Calculated properties

MS2 predicts that ordered W$_{0.5}$Mo$_{0.5}$Ge$_{0.5}$Si$_{1.5}$ (space group Cm, monoclinic) (+1.5% axial strain in the [100] direction) has a N(E) within ~0.2 eV of E$_{F}$ of 0.112 states/eV per atom.
GGA-PBE gives NbLuSe$_{4}$ (space group P$\bar{6}$m2, hexagonal) ((0001) plane strained biaxially by +1%, remaining dimensions unchanged) a N(E) within ~0.2 eV of E$_{F}$ of 1.108 states/eV per atom.
WC gives PdAuSn2 (space group P-3m1) (+0.75% uniaxial strain along [0001]) a N(E) within ~0.2 eV of E$_{F}$ of 0.378 states/eV per atom and an average electron speed at the Fermi level of 8.922 10⁵ m/s.
RPBE predicts that HfTa3C4 (space group Pm-3m) (at 5 GPa) has a N(E) within ~0.2 eV of E$_{F}$ of 0.284 states/eV per atom.
r²SCAN gives ordered Hf$_{0.5}$Ti$_{0.5}$N (space group P4/mmm, tetragonal) (lattice parameters set to HfZrN$_{2}$ values) a N(E) within ~0.2 eV of E$_{F}$ of 0.470 states/eV per atom, an average electron speed at the Fermi level of 6.660 10⁵ m/s, a Voigt–Reuss–Hill shear modulus of 137.4 GPa, a Hill Young's modulus E$_{H}$ of 329.4 GPa, an elastic constant C$_{11}$ of 377.2 GPa and an elastic constant C$_{12}$ of 88.98 GPa.
MS2 gives CoHfSi (space group F$\bar{4}$3m, cubic) a N(E) within ~0.2 eV of E$_{F}$ of 0.706 states/eV per atom, an average electron speed at the Fermi level of 2.599 10⁵ m/s, a spin polarisation in the vicinity of the Fermi level of -89.56 % and a largest local magnetic moment (spin contribution) of 0.863 μ_B.
WC gives RuPd$_{5}$Ge$_{3}$ (space group Amm2, orthorhombic) a N(E) within ~0.2 eV of E$_{F}$ of 0.538 states/eV per atom.
GGA-PBEsol predicts that WSiC$_{2}$ (space group P3m1, trigonal) has a N(E) within ~0.2 eV of E$_{F}$ of 0.272 states/eV per atom and an average electron speed at the Fermi level of 4.545 10⁵ m/s.